{"formula": "a free-standing (011) film of 8 cation layers cut from polar orthorhombic (Pca21) Hf0.5Zr0.5O2", "case": "polar axis c, Hf and Zr in alternate planes, with 1 H2O taken up on each face and 1 × (H⁺ taken off on the positive face and H⁺ added on the negative face) per 37 Å² cell", "xc": "one-shot HSE06 on r²SCAN+rVV10 orbitals and geometries", "remark": "not checked against measurements; the bare film is only metastable; sensitive to the arrangement of H", "change in ionisation energy from the bare film (from the bulk band edge, mean of both faces) [eV]": 1.02}